| Formula | Space group | Theory | Energy of formation [eV per atom] |
|---|---|---|---|
| barium gallium arsenide BaGa$_2$As$_2$ | #14 | r2SCAN+rVV10 | -0.8 |
| Fe$_2$Zn$_3$ intermetallic | #139 | r2SCAN+rVV10 | 0.0 |
| SiTe | Cmc21 | r2SCAN+rVV10 | 0.0 |
| CsV$_3$O$_6$(SeO$_3$)$_2$ | #173 | r2SCAN+U | -1.9 |
| praseodymium gallium telluride Pr$_3$GaTe$_2$ | #70 | r2SCAN+rVV10 | -1.4 |
| BaTeO$_4$ | #14 | r2SCAN | -2.0 |
| tin selenide Sn$_5$Se$_6$ | #166 | vdW-DF-cx | -0.4 |
| SbTe$_2$ | #164 | r2SCAN+rVV10 | 0.0 |
| Na4Bi2O5 | P-1 | r2SCAN | -1.5 |
| Pb | #225 | r2SCAN+rVV10 | 0.0 |
| Ti$_6$C$_3$O$_2$ | #12 | r2SCAN | -1.7 |
| Y$_4$BTe$_3$ | #65 | r2SCAN | -1.3 |